formula, space group, method, heat of formation [eV atom⁻¹], measured
CoSbAs, "P2₁/c, no. 14", DFT (r2SCAN), -0.2, -
K₃AgS₂O₈, "P3̄m1, no. 164", DFT (r2SCAN), -1.8, -
CrAgSe₂, "R3̄m, no. 166", DFT (r2SCAN), -0.6, -
Bi₂Dy₄S₉, "Pnma, no. 62", DFT (r2SCAN), -1.7, -
PbO, "Pmn2₁, no. 31", r²SCAN+rVV10, -1.2, PbO (phase not stated): formation enthalpy = -52.46 kcal/mol (291 K)
Co₂La₄Sr, "P1̄, no. 2", DFT (r2SCAN), 0.1, -
Mg3IrIn3, P63/mmc, DFT (r2SCAN), -0.2, -
CeCa₂Br₆, "C2/m, no. 12", r²SCAN+rVV10, -2.1, -
Re₅Pr₁₂C₁₅, "P6̄2m, no. 189", DFT (r2SCAN), -0.4, -
IrRh₂Co₂Ca₂B₄, "Fmmm, no. 69", DFT (r2SCAN), -0.5, -
Ag₂MgCaSb₂, "Pm, no. 6", DFT (r2SCAN), -0.5, -
PtI4, Pbca, r²SCAN+rVV10, -0.2, PtI4 (phase not stated): formation enthalpy = -17.1 kcal/mol (298 K)
ZnAu₂La₂, "C2/m, no. 12", DFT (r2SCAN), -0.8, -
C₄H₁₀O, "P1, no. 1", r²SCAN+rVV10, -0.3, -
Ba2NiAs2, C2/m, r²SCAN+rVV10, -1.0, -
Al₃Rh₄Mn, "Pmmm, no. 47", DFT (r2SCAN), -1.0, -